Calculations on oxidation in aqueous solution of the Si-Si bond in Si(OH)2-Si on an edge of a ten-silicon-atom cage capped with H, mimicking a (100) face, by H2O2 together with NH3 (3 further explicit waters, etchant at 1 mol/L, its parts already together, multistep oxidation) with ωB97M-V/SMD//B3LYP-D4 (remark: this method missed its lab check) yield a ΔG of the reactant complex vs. separated reactants (25 °C) of 15.1 kJ mol⁻¹, a free energy of the Si–O bond-forming transition state TS1 relative to the isolated reactants at 25 °C of 45.5 kJ mol⁻¹, a ΔG of the adduct intermediate with respect to the separate reactants at 25 °C of 24.5 kJ mol⁻¹, a Gibbs free energy of TS2 (Si–O formation, Si–Si and O–O cleavage, H transfer) relative to the separated reactants at 25 °C of 44.0 kJ mol⁻¹ and a G(product complex) − G(separated reactants) at 25 °C of -503.5 kJ mol⁻¹. With PBEsol ΔSCF on r2SCAN geometries, we obtain for the complex formed by an oxygen vacancy and lanthanum on the hafnium site (V_O–La_Hf) in zircon-type HfSiO4 (charge -1, atom: Hf with 7 O at 2.07 to 2.26 Å, 2.3 Å from the defect) (remark: such values missed their lab check, which had only other elements; the frozen core may make Hf's shifts 10 to 20% too large) a Hf 4f core-electron binding energy shift (ΔCEBE) relative to the pristine lattice of -0.63 eV. With r2SCAN, we obtain for an In atom (bonded to 6 O; 3.37 Å from the defect) at an O vacancy (charge +2; the missing O was bonded to 3 In; nearest metals In at 2.0 Å, In at 2.1 Å, In at 2.2 Å, In at 3.4 Å and In at 3.6 Å) in amorphous In2O3 (a-In2O3) (remark: not checked against measurements; a learned potential made the glass; without the cell's charged background, about 0.2 eV higher per unit of positive charge; with the core hole its sign may differ) an initial-state contribution to the In 1s binding energy shift from the average over In atoms in the defect-free film of -0.21 eV and an initial-state ΔBE(In 1s) vs. the same atom without the defect of 0.04 eV. Calculations on the reaction Ni(Me-amd)2* + O* → Ni(CH3NC(CH3)NCH2)(Me-amd)* + OH* on Ni(111) (Me-amd: N,N'-dimethylacetamidinate) with optB88-vdW//rev-vdW-DF2 (remark: this method puts whole depositions too far uphill) yield a reaction energy E_rxn, non-interacting separate adsorbates of 0.04 eV. Calculations on the band of the symmetric Ru-O stretch of O bonded to C and three Ru (mixed with the motion of the slab's own bonds; skeletal bend at Ru bonded to O and 9 Ru; one mode per cell) at the reacting site before the step OMe* → O* + CH3* (earlier: OMe is adsorbed alone) on bare Ru(0001) (1.0 nm² cell) with rev-vdW-DF2 (remark: such values missed their lab check in r2SCAN+rVV10) yield a harmonic frequency ω of 328 cm^-1. Calculations on the complex formed by oxygen on the nitrogen site and lithium on the aluminum site (O_N–Li_Al) in w-AlN (charge 0, spin 1/2, about Cs symmetry, nucleus: N with 4 Al at 1.88 to 1.89 Å, 2.9 Å from the atom with the most spin) with r2SCAN on HSE06 geometries yield a quadrupolar coupling constant CQ for nitrogen-14 of 0.19 MHz and a N↑ − N↓ in the atom's Voronoi cell of 0.046 electrons. With RPBE//r2SCAN+rVV10, we obtain for the etch step (*C)3Si• + Br2(g) → (*C)3SiBr + Br(g) (the dangling bond taking Br from Br2) on (0001) face of 4H-SiC with one hydrogen atom bonded to every surface silicon atom (0.98 nm² cell) (remark: r2SCAN+rVV10 missed its lab check on barriers; no saddle was found; on the hexagonally stacked one of this polytype's two terraces; semilocal DFT tends to lower or remove radicals' barriers) an overall reaction barrier, taken as the greatest climb from any state to a later one on the energy profile including desorption of 0.14 eV. With r2SCAN+rVV10, we obtain for a metal-ferroelectric-metal stack of (111)-oriented Pca2_1 Hf0.5Zr0.5O2 and Ir(111) electrodes at zero bias (6 cation planes thick, ordered alloy, fcc Ir strained to fit the film, abrupt single-domain model, polarization counted from cubic fluorite, with 1 O added for each outermost cation at its top interface, at the top electrode) (remark: this method missed its lab check; includes any change in the interface's bonding) a ΔΦB for electrons (P away from electrode − P toward electrode) of 0.13 eV and a λ_eff of 0.019 Å. Calculations on cleavage on the (210) plane of ZrC (Fm-3m) (cut between atomic planes 1.05 Å apart, with Zr and C outermost on both sides) with r2SCAN yield an unrelaxed E_sep (opening δ = 0.15 Å) of 0.162 J m⁻², an unrelaxed E_sep (opening δ = 0.3 Å) of 0.550 J m⁻², an unrelaxed E_sep (opening δ = 0.45 Å) of 1.056 J m⁻², an unrelaxed E_sep (opening δ = 0.6 Å) of 1.607 J m⁻², an unrelaxed E_sep (opening δ = 0.8 Å) of 2.338 J m⁻² and an unrelaxed E_sep (opening δ = 1.05 Å) of 3.168 J m⁻². With r2SCAN, we obtain for hafnium on the silicon site (Hf_Si) in TiSi (Pnma, no. 62) (remark: not checked against measurements) a solution energy of Hf relative to bulk Hf and bulk Si of 3.89 eV. With r2SCAN, we obtain for an extra Rh atom in amorphous SiO2 of low density (Fermi level at mid-gap) (remark: not checked against measurements; the glass is a bond-switching model) a preferred charge state of 1 e. With r2SCAN, we obtain for F trapped at a vacancy in Zr (P63/mmc) (vacancies in equilibrium, under 1 bar each of HF and H2, if no compound forms) (remark: not checked against measurements) a log₁₀ solubility of F (F/host atomic ratio) at 100 °C of -7.2, a log₁₀ solubility of F (F/host atomic ratio) at 400 °C of -5.6 and a log₁₀ solubility of F (F/host atomic ratio) at 800 °C of -4.8. Calculations on an O atom (in C8H20N2OTa; bonded to H and Ta) of the adsorbed product of the step O-Ta(NtBu)(NEt2)2* + H2O → O-Ta(NtBu)(NEt2)(OH)* + HNEt2 (earlier: Ta(NtBu)(NEt2)3 binds at O-H and loses NEt2 as HNEt2) on OH-terminated amorphous Ta2O5 (4.7 OH nm⁻²) (coverage 0.79 per nm²) with r2SCAN on r2SCAN+rVV10 geometries (remark: one small patch, and a learned potential made the glass; the surface is metastable, as it has a lower form; the product may have lower forms) yield a Bader charge on O in the ground state of -1.24 e, an atoms-in-molecules (AIM) charge on O with the core vacancy present and its charge counted of -0.73 e and a screening electrons gained by the adsorbate with the core hole (Bader count, which overstates charge transfer) of 0.13. With PBEsol, we obtain for H diffusion along the Σ5 (001) twist grain boundary in fcc Ir (remark: the same calculation in r2SCAN missed its lab check) a relative energy of substitutional H, referenced to the most stable H state there of 0.97 eV and an excess energy of H on an interstitial site over the most favorable H configuration there of 0.00 eV. Calculations on the nickel interstitial (Ni_i) in monoclinic HfO2 (P21/c, no. 14) (net spin 0 μB at charge 0 and 1 μB at charge -1) with HISS (remark: a lower electronic state was found; one charge is never the lowest (negative U); from an extrapolated curve; such barriers missed their lab check, and real ones can be far lower) yield an activation barrier for capture of an electron at charge 0, Marcus model of 0.11 eV. Calculations on the band of the bend of SiH bonded to three Si (8 modes per cell) beside the reacting site before the step GeCl4(g) → GeCl3* + Cl* (at two bonded surface atoms (bare Si and bare Si)) on otherwise hydrogen-covered silicon (110) face (1.3 nm² cell) with rev-vdW-DF2 (remark: not checked against measurements) yield an infrared intensity I⊥ (per cell, field perpendicular to the surface plane) of 4.8 km/mol.